Calculated properties

magnesium oxide (Fm-3m), Sc_Mg-B_Mg associate, charge -1, spin 1/2, about Cs symmetry, nucleus: Mg with 6 O at 2.01 to 2.40 Å and 1 B at 2.33 Å, 2.33 Å from the atom with the most spin, mean of 2 alike by DD-PBE0 on HSE06 geometries → CQ(²⁵Mg) -2.53 MHz, N↑ − N↓ in the atom's Voronoi cell 0.022 electrons